r2SCAN+rVV10 predicts that a (0001)-oriented WC-type molybdenum mononitride surface has a surface energy of 1.98 J/m².

r2SCAN+rVV10 gives a (001)-oriented Ba$_{3}$MgS$_{3}$Cl$_{2}$ surface (Pnma) a surface energy of 0.53 J/m².

PBE predicts that the (010) surface of Ba3Al2Si2 (Immm) has a surface energy of 0.27 J/m².

r²SCAN gives the (001) surface of LaRhGe2 (Cmcm) a surface energy of 1.12 J/m².

r²SCAN predicts that a (11$\bar{2}$3)-oriented Pd$_{3}$Te$_{2}$ surface (R32) has a surface energy of 0.67 J/m².

r2SCAN+rVV10 gives the (112) surface of LaCu2Ge2 (I4/mmm) a surface energy of 1.44 J/m².

r2SCAN+rVV10 predicts that a (01$\bar{1}$2)-oriented CsCe$_{2}$As$_{3}$ surface (P$\bar{3}$m1) has a surface energy of 0.65 J/m².

PBE gives the (0001) surface of CsLa2Pa2As5 (R-3m) a surface energy of 0.31 J/m².

r²SCAN predicts that a (001)-oriented CaHfPd$_{2}$ surface (P4/mmm) has a surface energy of 0.95 J/m².

PBE predicts that a (331)-oriented fluorite-type yttrium dihydride surface has a surface energy of 1.03 J/m².

r2SCAN+rVV10 gives a (110)-oriented KH$_{4}$F$_{5}$ surface (I$\bar{4}$2m) a surface energy of 0.18 J/m².

r2SCAN+rVV10 gives a (311)-oriented full-Heusler Ru$_{2}$VGa surface a surface energy of 3.43 J/m².

r²SCAN predicts that a (12$\bar{3}$2)-oriented Au$_{3}$P$_{2}$ surface (R$\bar{3}$m) has a surface energy of 0.93 J/m².

r2SCAN+rVV10 predicts that the (10-12) surface of LuAuSi (P-6m2) has a surface energy of 1.52 J/m².

r²SCAN predicts that the (110) surface of Sr2Pd2In (C2/c) has a surface energy of 0.74 J/m².

r²SCAN predicts that a (0001)-oriented BaIrBe$_{2}$ surface (R$\bar{3}$m) (another cut) has a surface energy of 0.90 J/m².

r²SCAN gives a (111)-oriented half-Heusler MgNiSb surface (F$\bar{4}$3m) (no spin) a surface energy of 1.09 J/m².

r2SCAN+rVV10 gives the (001) surface of KAcRh4As4 (P4/mmm) (another cut) a surface energy of 0.66 J/m².

PBE predicts that a (0001)-oriented Pa$_{3}$O$_{6}$Cl surface (R$\bar{3}$m) (another cut) has a surface energy of 0.48 J/m².

PBE gives a (100)-oriented Y$_{2}$Co surface (I4/mcm) (no spin) a surface energy of 0.73 J/m².

r²SCAN predicts that the Cu₂ScLa(110) surface (P4/mmm, #123) has a surface energy of 1.03 J/m².

r²SCAN gives a (001)-oriented ZrPd$_{2}$ surface (I4/mmm) a surface energy of 1.71 J/m².

r2SCAN+rVV10 predicts that the (001) surface of Ba2OsO4 (I4/mmm) has a surface energy of 0.66 J/m².

r2SCAN+rVV10 gives a (001)-oriented Ba$_{2}$CuO$_{2}$I surface (C2/m) (another cut) (remark: may be polar) a surface energy of 0.69 J/m².

PBE predicts that a (10$\bar{1}$2)-oriented AlB2-type uranium diboride surface has a surface energy of 3.03 J/m².

r²SCAN gives a (100)-oriented Be$_{4}$P$_{6}$N$_{12}$Te surface (I$\bar{4}$3m) a surface energy of 2.60 J/m².

r²SCAN predicts that a (130)-oriented La$_{2}$Ni$_{2}$In surface (Cmmm) (no spin) has a surface energy of 1.04 J/m².

PBE predicts that the (0001) surface of CsSrY2Te4 (R-3m) (another cut) has a surface energy of 0.40 J/m².

r²SCAN gives a (001)-oriented CaSc$_{3}$Ge$_{4}$ surface (Pmm2) a surface energy of 0.68 J/m².

r2SCAN+rVV10 predicts that the (10$\bar{1}$0) surface of NbAs (niobium arsenide) (P$\bar{6}$m2) has a surface energy of 2.44 J/m².

r2SCAN+rVV10 gives a (110)-oriented Hf$_{2}$Pb surface (I4/mmm) a surface energy of 1.64 J/m².

r2SCAN+rVV10 predicts that a (11$\bar{2}$0)-oriented CsRbPtGe surface (P3m1) has a surface energy of 0.38 J/m².